SiAs2O7 (P21/c) was studied in MACE-MPA-0 (machine-learned potential), where its shear modulus (Hill average) equals 67.03 GPa, its Young's modulus (Hill average) equals 168.2 GPa, its highest zone-centre vibration of the computed cell equals 936.4 cm⁻¹, its Poisson's ratio (Hill average) equals 0.255, its longitudinal speed of sound in a polycrystal equals 6.902 km/s and its transverse speed of sound in a polycrystal equals 3.958 km/s.